[an optimally tuned hybrid (PBE-based)] Zn2TeSe in P-4m2: tuned share of exact exchange at short range = 33.8 %, spread of the Wannier function that it's tuned on = 3.60 Å²